Rh deposition on a Rh(100) substrate by thermal ALD with sequential exposures to Rh(C5H5)(1,3-C4H6) and N2H4, doses: 10 Pa for 2 s then 100 Pa for 10 s, with 5 s purges by a mean-field microkinetic model on r²SCAN+rVV10//rev-vdW-DF2 (worse than guessing on published processes) (remark: this model missed its lab check; the precursor already loosens a ligand as it lands; the model has no sink for the precursor's carbon, so any that stays limits growth; saturation is unsure, as dense layers rebuild the surface; no growth of Rh, with solid C favoured; that may be false, as this functional puts deposition too far uphill) -> net Rh growth per cycle (300 °C) 0.048 atoms/nm²
thermal ALD of RhSi on Si-terminated MnP-type RhSi(011) (axes b < a < c) from Rh(acac)(CO)2, then SiH4, doses: 10 Pa for 2 s then 100 Pa for 10 s, with 5 s purges, acac: acetylacetonate by a mean-field microkinetic model on r²SCAN+rVV10//rev-vdW-DF2 (worse than guessing on published processes) (remark: this model missed its lab check; growth from the precursor alone may be false; the precursor already loosens a ligand as it lands; the model has no sink for the precursor's carbon, so any that stays limits growth; saturation is unsure, as dense layers rebuild the surface; no growth of RhSi, with solid SiO2 favoured; that may be false, as this functional puts deposition too far uphill; not yet steady) -> net Rh growth per cycle (400 °C) 0.042 atoms/nm², net Si growth per cycle (400 °C) 0.056 atoms/nm²